compound & case & method & remark & substrate work function before coating [eV] \\
\hline
unfunctionalized TiN(100) & ordered monolayer of the thiol C11H24OS (R-SH → RS* + ½ H2, R = 11-hydroxyundecyl), molecules packed at 3.74 per nm², 1 to a cell & optB88-vdW on rev-vdW-DF2 geometries & not checked against measurements; noisy by about 0.05 eV & 3.20 \\
bare Cu(111) & ordered monolayer of the phosphonic acid C12H27O3P (R-PO(OH)2 → RPO3* + H2, R = dodecyl), 5.21 molecules per nm², 2 per cell & optB88-vdW on rev-vdW-DF2 geometries & not checked against measurements; noisy by about 0.05 eV & 5.09 \\